{"compound": "MgLa2Y", "space_group": "P4mm", "system": "(001) biaxial strain, ε = +0.8%", "method": "DFT (r2SCAN)", "wavenumber of the lowest-lying optical phonon at the Brillouin zone centre (negative if imaginary) [cm-1]": 61.68}
{"compound": "PNO", "space_group": "Cc", "method": "DFT-LDA", "wavenumber of the lowest-lying optical phonon at the Brillouin zone centre (negative if imaginary) [cm-1]": 238.4}
{"compound": "NbZrTa2Ge2", "space_group": "I4mm", "method": "DFT (r2SCAN)", "wavenumber of the lowest-lying optical phonon at the Brillouin zone centre (negative if imaginary) [cm-1]": 103.2}
{"compound": "TiV2C2", "space_group": "R-3m", "method": "PET-MAD-S 1.6 (machine-learned potential)", "wavenumber of the lowest-lying optical phonon at the Brillouin zone centre (negative if imaginary) [cm-1]": 142.5}